Computed values

orthorhombic MnCrGaO4 in Imma; PBE+U; magnetic moment 1.14 μB/atom
trigonal ordered Hg0.5Zn0.5O in P3m1; DFT-PBEsol; lowest zone-centre optic mode frequency (negative when imaginary) 29.70 cm^-1
wurtzite CuI, uniaxial strain ∥ [0001]: +1.6%, transverse dimensions constant; DFT-PBE; lowest zone-centre optic mode frequency (negative when imaginary) 41.73 cm^-1
Ti2NbCN2 in Imm2; PET-OMAD-S (machine-learned potential); lowest zone-centre optic mode frequency (negative when imaginary) 194.7 cm^-1